r2SCAN meta-GGA predicts that the (211) face of FeB-type titanium monosilicide (Pnma, orthorhombic) has a workfunction of 4.07 eV.
r2SCAN+rVV10 gives the (001) surface of BaCaBi3 (Pnna) a workfunction of 3.65 eV.
DFT (PBEsol) predicts that the (201) surface of Pd13Al2 (C2/m) has a workfunction of 5.18 eV.
r2SCAN+rVV10 predicts that the (0001) face of BiPd2Te2 (P6_3/mmc, hexagonal) has a workfunction of 5.05 eV.
r2SCAN meta-GGA predicts that the (10-13) face of Ta4Cu3 (P6/mmm, hexagonal) has a workfunction of 4.14 eV.
r2SCAN meta-GGA gives the (131) face of LaNiSi2 (Cmcm, orthorhombic) (spin-paired calculation) a workfunction of 3.47 eV.
r2SCAN meta-GGA gives the (001) face of Ta2Ge (Pnma, orthorhombic) a workfunction of 4.41 eV.
r2SCAN meta-GGA gives the (130) face of V3GaN (Cmcm, orthorhombic) a workfunction of 4.35 eV.